Simulation summary

r2SCAN meta-GGA run on Ca2CuAu (space group Amm2) finished: N(E_F) with SOC = 0.55 per eV per atom
r²SCAN+rVV10 run on Cl4CuLiRb2 (space group Fddd) finished: conduction-band effective mass = 0.42 m_0
r2SCAN meta-GGA run on NiCu2Sn4 (space group C2/m) finished: average Bader charge of Ni = -0.47 e, average Bader charge of Cu = -0.18 e, average Bader charge of Sn = 0.21 e
r2SCAN meta-GGA run on Bi4CaO13Si3 (space group P63) finished: ΔE_f = -2.29 eV atom⁻¹